Cu2NiIr (space group P4mm, #99) by r2SCAN+rVV10 -> near-Fermi-level density of states (DOS, window half-width ≈ 0.2 eV) 0.985 states/eV per atom, average v_F 2.907 10⁵ m/s
AlFeMnNb (space group F-43m, #216), (110) slab, film thickness 4.2 Å by DFT-HSE06 -> near-Fermi-level density of states (DOS, window half-width ≈ 0.2 eV) 0.334 states/eV per atom, spin polarization around the Fermi energy 27.66 %, maximum spin magnetic moment on a single atom 3.647 μ_B
Au4Al3 (space group I4/mmm), (110) surface, 12.2 Å film by DFT-r2SCAN (remark: doubtful) -> near-Fermi-level density of states (DOS, window half-width ≈ 0.2 eV) 0.295 states/eV per atom
Zn6Au2Pd (space group C2/m, #12), (100) slab, film thickness 8.3 Å by mBEEF (remark: doubtful) -> near-Fermi-level density of states (DOS, window half-width ≈ 0.2 eV) 0.346 states/eV per atom
CuRhTi (space group I4mm, #107), (110) slab, film thickness 4.4 Å by DFT-HSE06 -> near-Fermi-level density of states (DOS, window half-width ≈ 0.2 eV) 0.648 states/eV per atom
CuAuYSi2 (space group I-4m2, #119), (100) slab, film thickness 12.1 Å by DFT-HSE06 (remark: doubtful) -> near-Fermi-level density of states (DOS, window half-width ≈ 0.2 eV) 0.227 states/eV per atom
CdCu2GeSeTe3 (space group Cm, #8) by DFT-PBEsol -> near-Fermi-level density of states (DOS, window half-width ≈ 0.2 eV) 0.055 states/eV per atom
Ga2Ag3Sr (space group C2/m, #12), (100) slab, film thickness 14.8 Å by mTASK -> near-Fermi-level density of states (DOS, window half-width ≈ 0.2 eV) 0.326 states/eV per atom